First-principles data

Task: estimate the r2SCAN+rVV10 on rev-vdW-DF2 geometries result for an ordered monolayer of the alkene C8H3F5 (Ge-H* + R-CH=CH2 → Ge-CH2CH2R*, R = pentafluorophenyl) on dimerized Ge(100)-(2×1) with each dimer atom's dangling bond saturated by one H (packing density 3.13 molecules/nm², 2 per supercell) (remark: not checked against measurements).
Answer: monolayer formation energy per molecule from the uncoated substrate and the vapor (negative values favorable) -1.74 eV

Q: What does r2SCAN+rVV10 with HSE06 band edges give for the palladium interstitial in Bi3SbTe6 (R-3m) (alloy with an ordered atomic arrangement) (remark: a lower state may be missing; a further charge may be stable; this method missed its lab check)?
A: The single stable charge state of the dopant is 0.00 e.